- interstitial B at the Σ5 (310)[001] symmetric tilt grain boundary in θ-CuAl2, one solute atom per 0.91 nm²: DFT-r2SCAN (remark: not checked against measurements; on the faces it's nearly two separate defects; the fracture surfaces are metastable) solute-induced change in the work of separation per solute atom in the Rice-Wang model, lowest-energy site on either fracture surface (negative = embrittling) -0.46 eV, work of separation with solute minus that without, per area (solute at the most stable site of either fracture surface) -0.08 J/m^2, segregation energy at the free surface for the solute in its preferred site on either fracture surface, zero at an interstitial site in bulk CuAl2 (negative = segregates) -0.78 eV
- Cl substituting for Al at the coincidence interface of NiAl(110) with two sheets of graphene, one solute atom per 1.04 nm², matched at 9:20 surface cells, rotated by 30°, graphene strained by 0.8% and -1.2%: rev-vdW-DF2 (remark: the same calculation in r2SCAN missed its lab check; an idealized interface, with no sites tried inside the graphene) Rice-Wang ΔW_sep per solute, solute retained on the cleaved NiAl surface (< 0 embrittling) -0.50 eV
- substitutional Ta at the Ir site of the Σ5 (310)[001] symmetric tilt grain boundary in CsCl-type IrAl, one solute atom per 0.85 nm²: DFT-PBEsol (remark: not checked against measurements) Rice-Wang strengthening energy per solute atom (positive = strengthening, negative = embrittling), solute left at its as-cleaved site 1.06 eV
- Ta substituting for Al at the Σ9 (221)[1-10] symmetric tilt grain boundary in CsCl-type NiAl, one solute atom per 0.74 nm²: DFT-PBEsol (remark: not checked against measurements; the cut leaves faces that lie above the crystal's plain ones) solute-induced change in the work of separation per solute atom in the Rice-Wang model, lowest-energy site on either fracture surface (negative = embrittling) 0.09 eV
- In at the [001] Σ13 (510) symmetric tilt grain boundary in fcc Cu, one solute atom per 0.98 nm²: RPBE (remark: only its sign in r2SCAN was checked against measurements) Rice-Wang strengthening energy per solute atom (positive = strengthening, negative = embrittling), solute left at its as-cleaved site 0.01 eV
- Ag at the fcc Rh Σ7 (321)[-111] symmetric tilt GB, one solute atom per 0.81 nm²: RPBE (remark: only its sign in r2SCAN was checked against measurements) Rice-Wang strengthening energy per solute atom (positive = strengthening, negative = embrittling), solute left at its as-cleaved site -0.74 eV
- Al on the W site at the tetragonal WSi2(110)/Si-terminated 3C-SiC(111) coincidence interface, one solute atom per 0.71 nm², matched at 4:9 surface cells, rotated by 0.2°, SiC strained by -1.7% and -2.5%: DFT-PBEsol (remark: the same calculation in r2SCAN missed its lab check; an idealized interface, with no sites tried inside the SiC; includes a transfer of charge that parted faces wouldn't have) Rice-Wang ΔW_sep per solute, solute retained on the cleaved SiC surface (< 0 embrittling) -1.82 eV
- Pd at the Ru/TiN coincidence phase boundary, (0001) plane of Ru against the Ti-terminated (111) plane of TiN, one solute atom per 1.01 nm², matched at 16:13 surface cells, rotated by 13.9°, TiN strained by 0.3% and 0.3%: DFT-PBEsol (remark: the same calculation in r2SCAN missed its lab check; an idealized interface, with no sites tried inside the TiN; the conductor would break within itself first) Rice-Wang ΔW_sep per solute, solute retained on the cleaved TiN surface (< 0 embrittling) -0.47 eV
- interfacial Ti in the Cu(111)/Al2O3(0001) coincidence interface (alpha polymorph of Al2O3, O-terminated), one solute atom per 0.72 nm², matched at 13:4 surface cells, rotated by 13.9°, Al2O3 strained by -4.2% and -4.2%: DFT-PBEsol (remark: the same calculation in r2SCAN missed its lab check; an idealized interface, with no sites tried inside the Al2O3; a lower, rearranged form isn't counted; may depend strongly on the coverage; the fracture surfaces are metastable; the conductor would break within itself first; the bare oxygen-rich face may have a lower form) solute-induced change in the work of separation per solute atom in the Rice-Wang model, solute on the Cu side after fracture (negative = embrittling) 4.69 eV
- In at the coincidence interface of Ir(111) with Ti-terminated TiN(111), one solute atom per 1.02 nm², matched at 16:13 surface cells, rotated by 13.9°, TiN strained by 0.8% and 0.8%: DFT-r2SCAN (remark: this method missed its lab check; an idealized interface, with no sites tried inside the TiN; the conductor would break within itself first) solute-induced change in the work of separation per solute atom in the Rice-Wang model, solute on the Ir side after fracture (negative = embrittling) -1.80 eV, change in work of separation per unit area (solute on the Ir fracture surface) -0.28 J/m^2
- Al atom replacing Ni at the coincident-lattice interface between orthorhombic Pnma NiSi(010) and two graphene layers, one solute atom per 1.13 nm², matched at 4:21 surface cells, rotated by 12.6°, graphene strained by 2.4% and 1%: rev-vdW-DF2 (remark: the same calculation in r2SCAN missed its lab check; an idealized interface, with no sites tried inside the graphene) Rice-Wang ΔW_sep per solute, solute retained on the cleaved NiSi surface (< 0 embrittling) -0.07 eV
- W substituting for Co at the coincidence interface of Si-terminated CoSi2(111) with β-Si3N4(0001), one solute atom per 0.49 nm², matched at 4:1 surface cells, rotated by 0°, Si3N4 strained by -1.2% and -1.2%: DFT-PBEsol (remark: the same calculation in r2SCAN missed its lab check; an idealized interface, with no sites tried inside the Si3N4; depends on the coverage, as the cell is narrow; the fracture surfaces are metastable) Rice-Wang ΔW_sep per solute, solute retained on the cleaved CoSi2 surface (< 0 embrittling) 0.22 eV
- Ru at the Σ9 symmetric tilt boundary with GB plane (114) and tilt axis [1-10] in bcc W, one solute atom per 0.85 nm²: RPBE (remark: only its sign in r2SCAN was checked against measurements) solute-induced change in the work of separation per solute atom in the Rice-Wang model, lowest-energy site on either fracture surface (negative = embrittling) -0.28 eV
- Mo at the coincidence boundary between Rh (111) and TiN (001), one solute atom per 1.00 nm², matched at 16:11 surface cells, rotated by 4.3°, TiN strained by 2.4% and -0.8%: DFT-PBEsol (remark: the same calculation in r2SCAN missed its lab check; an idealized interface, with no sites tried inside the TiN) Rice-Wang ΔW_sep per solute, solute retained on the cleaved TiN surface (< 0 embrittling) 5.69 eV
- Ni at the Σ9 symmetric tilt boundary with GB plane (221) and tilt axis [1-10] in bcc Mo, one solute atom per 0.89 nm²: DFT-PBEsol (remark: only its sign in r2SCAN was checked against measurements) solute-induced change in the work of separation per solute atom in the Rice-Wang model, lowest-energy site on either fracture surface (negative = embrittling) 0.43 eV
- Mn at the coincidence interface of Mo(110) with two sheets of graphene, one solute atom per 1.12 nm², matched at 16:22 surface cells, rotated by 6.2°, graphene strained by -0.1% and -2.6%: r2SCAN+rVV10 (remark: the same calculation in r2SCAN missed its lab check; an idealized interface, with no sites tried inside the graphene) Rice-Wang work-of-separation change ΔW_sep per segregated atom ending up on the exposed graphene (positive if strengthening) 3.40 eV, ΔW_sep (per unit area, solute on graphene fracture surface) 0.49 J/m^2
- Mn substituting for Si at the (101) twin boundary in C54 TiSi2, one solute atom per 0.80 nm², with a the shortest axis and c the longest: DFT-r2SCAN (remark: not checked against measurements; the host has moments that may be an artifact) solute-induced change in the work of separation per solute atom in the Rice-Wang model, lowest-energy site on either fracture surface (negative = embrittling) -0.61 eV, work of separation with solute minus that without, per area (solute at the most stable site of either fracture surface) -0.12 J/m^2, E_seg^FS (substitutional in bulk TiSi2 → lowest-energy site on either fracture surface, negative = bound) -1.40 eV
- W substituting for Si at the coincidence interface of tetragonal MoSi2(110) with Ti-terminated TiN(111), one solute atom per 0.71 nm², matched at 4:9 surface cells, rotated by 0.1°, TiN strained by 0.9% and 0.6%: RPBE (remark: the same calculation in r2SCAN missed its lab check; an idealized interface, with no sites tried inside the TiN; the conductor would break within itself first) Rice-Wang ΔW_sep per solute, solute retained on the cleaved TiN surface (< 0 embrittling) 2.10 eV
- Ru_Si at the coincidence-site interface between C54 TiSi2(001) and bilayer graphene, one solute atom per 0.59 nm², matched at 1:4 surface cells, rotated by 0.1°, graphene strained by -2.8% and -3.4%, with a the shortest axis and c the longest: rev-vdW-DF2 (remark: the same calculation in r2SCAN missed its lab check; an idealized interface, with no sites tried inside the graphene; may depend strongly on the coverage; the fracture surfaces are metastable) Rice-Wang ΔW_sep per solute, solute retained on the cleaved TiSi2 surface (< 0 embrittling) -0.09 eV
- F at the Cu(111)/TiN(111) coincidence interface with Ti-terminated TiN, one solute atom per 0.66 nm², matched at 4:3 surface cells, rotated by 30°, TiN strained by -2.4% and -2.4%: DFT-r2SCAN (remark: this method missed its lab check; an idealized interface, with no sites tried inside the TiN; the conductor would break within itself first) solute-induced change in the work of separation per solute atom in the Rice-Wang model, solute on the Cu side after fracture (negative = embrittling) -0.79 eV, change in work of separation per unit area (solute on the Cu fracture surface) -0.19 J/m^2
- molybdenum impurity at the CSL Σ9 (221)[1-10] symmetric tilt boundary in fcc iridium, one solute atom per 0.89 nm²: RPBE (remark: only its sign in r2SCAN was checked against measurements) solute-induced change in the work of separation per solute atom in the Rice-Wang model, lowest-energy site on either fracture surface (negative = embrittling) -0.19 eV
- NiAl(110)/SiO2(0001) coincidence interface (α-quartz, O-terminated), Mo on Ni site, one solute atom per 1.74 nm², matched at 15:8 surface cells, rotated by 30°, SiO2 strained by 2.9% and 0.8%: RPBE (remark: the same calculation in r2SCAN missed its lab check; an idealized interface, with no sites tried inside the SiO2; the partner has distorted; the conductor would break within itself first; the fracture surfaces are metastable; the bare oxygen-rich face may have a lower form) Rice-Wang ΔW_sep per solute, solute retained on the cleaved NiAl surface (< 0 embrittling) 0.35 eV
- Ti substituting for Cu at the coincidence interface of Al-terminated θ-CuAl2(001) with Ti(0001), one solute atom per 1.08 nm², matched at 3:15 surface cells, rotated by 15°, Ti strained by 0.1% and -3.6%: DFT-r2SCAN (remark: this method missed its lab check; an idealized interface, with no sites tried inside the Ti; the partner has distorted; the host has moments that may be an artifact; the interface was relaxed in a higher electronic state; may depend strongly on the coverage; the conductor would break within itself first; the fracture surfaces are metastable) Rice-Wang ΔW_sep per solute, solute retained on the cleaved CuAl2 surface (< 0 embrittling) 0.92 eV, ΔW_sep/A, solute on the CuAl2 fracture surface 0.14 J/m^2
- N at the coincidence interface of Rh(111) with N-terminated WC-type TaN(0001), one solute atom per 1.00 nm², matched at 16:13 surface cells, rotated by 13.9°, TaN strained by 1.5% and 1.5%: RPBE (remark: the same calculation in r2SCAN missed its lab check; an idealized interface, with no sites tried inside the TaN; the fracture surfaces are metastable) Rice-Wang ΔW_sep per solute, solute retained on the cleaved TaN surface (< 0 embrittling) -0.17 eV